| Formula | Space group | System | Functional | Remark | Result |
|---|---|---|---|---|---|
| ScInN$_2$ | #10 | - | LDA | - | min. optical phonon freq. at Γ (imag. as negative) 112.7 1/cm |
| AsCl$_2$Br | #1 | - | HSE06+D3 | - | V/N 36.3 A^3/atom |
| NaAgHgGeSSe$_3$ | #1 | +1% (010) biaxial strain | PET-OMat-S (machine-learned potential) | - | min. optical phonon freq. at Γ (imag. as negative) 23.04 1/cm |
| Zr2MoAu | Fm-3m | - | HSE | - | elastic modulus C$_{44}$ 62.32 GPa; VRH Poisson's ratio 0.344; longitudinal acoustic velocity (polycrystalline average) 4.714 km/s; isotropic aggregate V$_S$ 2.297 km/s; θ$_D$ from the mean sound velocity 288.3 K |
| NbMo$_2$Si$_6$ | #21 | -1% (001) biaxial strain | SevenNet-0 (machine-learned potential) | - | V/N 13.9 A^3/atom |
| Ca$_2$In$_2$S$_5$ | #164 | - | PET-MAD-S 1.6+D3(BJ) (machine-learned potential) | without LO-TO splitting | top zone-centre optical mode 405 1/cm |
| Rb$_3$Sc$_3$Te$_4$Se$_2$ | #12 | - | r²SCAN | - | one-third of the trace of the high-frequency dielectric tensor 6.496; static refractive index n(0) averaged over directions 2.549 |
| Pt$_4$Hg | #166 | - | HSE | - | density of states within about 0.2 eV of the Fermi energy 0.878 states/eV per atom |
| Ti2SSe3 | P-3m1 | - | r²SCAN+rVV10 | - | V/N 21.4 A^3/atom |
| W3MoSe8 | P-6m2 | on the lattice of W3MoS8 | r²SCAN+rVV10 | - | min. optical phonon freq. at Γ (imag. as negative) 25.89 1/cm |
| Zn$_8$PdPt | #83 | - | r²SCAN+SOC | - | density of states within about 0.2 eV of the Fermi energy 0.199 states/eV per atom |
| Al3BP4 | P-4m2 | on the lattice of Ga3BP4 | HSE | - | theoretical direct gap E$_g$,dir 1.684 eV |
| MgCdSeS | #109 | - | GGA-PBEsol | doubtful | one-third of the trace of the high-frequency dielectric tensor 8.224; static refractive index n(0) averaged over directions 2.868 |
| Ti$_2$MnB$_6$ | #166 | - | GGA-PBEsol | - | min. optical phonon freq. at Γ (imag. as negative) 201.4 1/cm |
| LaCo$_2$Ga$_2$B | #123 | [100], [001] shear strain component = +1.12% | HSE | - | net magnetization 0.35 μB/atom |
| Pt$_3$Zn$_2$Sb | #164 | lattice parameters set to Rh$_3$Zn$_2$Sb values | GGA-PBEsol | - | theoretical VBM–CBM gap 0.00 eV |